DFT results

We ran SevenNet-0 (machine-learned potential) on CdCr2VO6 (cadmium chromium vanadium oxide) [R3, No. 146] and found that its mean atomic volume is 11.0 Å³/atom.